Compound & Space group & Functional & Volume per atom [A^3/atom] \\
\hline
Sc4C3 & Cmmm & r²SCAN+rVV10 & 14.9 \\
BaPb$_{7}$Zr$_{7}$TcO$_{24}$ & R3 & DFT-r2SCAN & 14.3 \\